DFT results

SrTiO$_3$ (perovskite, 4 f.u.) with 1 La-for-Sr and 1 Na-for-Sr substitutions, lowest arrangement found, stress-free, space group P1, pseudocubic axes a ≤ b ≤ c by PBEsol (remark: not checked against measurements; functionals disagree on how polar it is; the soft mode is very sensitive to the pseudopotentials; the cell is polar, so this may be a frozen ferroelectric's response; omits the quantum motion that keeps real SrTiO3 non-polar; includes local shifts around the defects) => P$_{ionic}$ from formal oxidation states 9.2 μC/cm2
atomic F adsorbed on hydroxylated tetragonal SrTiO3(001), SrO-ended, with 3.3 OH that bridge two Sr and 3.3 lattice OH per nm², coverage 0.83 per nm² by r²SCAN+rVV10 (remark: the real surface's reconstruction is left out; the surface is metastable, as it has a lower form; a bond of the surface opens) => surface distortion energy 2.66 eV, interaction energy between the distorted adsorbate and distorted surface -5.71 eV, nonlocal dispersion component of E$_{ads}$ -0.07 eV, zero-point energy change upon adsorption (ΔZPE) 0.04 eV, maximum adsorbate vibrational wavenumber (harmonic approximation) 293 cm^-1
Ru(0001) + 1.0 F nm⁻² (terrace), etch step *RuOF2 + *F → RuOF3(g) (the Ru is an adatom, and takes F from the terrace), 1.01 nm² cell by r²SCAN+rVV10 (remark: the open-shell product is less sure) => ZPE(separated products) − ZPE(reactants) -0.02 eV
CH2CHCCH adsorbed on Mo(111) by r²SCAN+rVV10//rev-vdW-DF2 (remark: the same calculation in rev-vdW-DF2 missed its lab check on binding energies) => adsorption Gibbs free energy ΔG$_{ads}$(T, p) at T = 200 °C and p = 10 Pa, harmonic approximation -3.14 eV, adsorption Gibbs free energy ΔG$_{ads}$(T, p) at T = 300 °C and p = 10 Pa, harmonic approximation -2.84 eV, adsorption Gibbs free energy ΔG$_{ads}$(T, p) at T = 400 °C and p = 10 Pa, harmonic approximation -2.54 eV